Simulation summary

α-quartz SiO2(0001) with a geminal silanol density of 9.7 nm⁻², C atom (in C12H33N4Zr; bonded to 3 H and N; one of 4 alike) of reacted Zr(NEtMe)4 (turned into C12H33N4Zr (with H from the slab, on O)), surface coverage 0.70 nm⁻²
functional: r2SCAN+rVV10
remark: other products may be lower
minimum C–H bond length: 1.09 angstrom
largest bonded C–H distance: 1.10 angstrom
interatomic distance between bonded C and N atoms: 1.45 angstrom
height above the topmost non-hydrogen atom of the adsorbate-free surface: 5.3 angstrom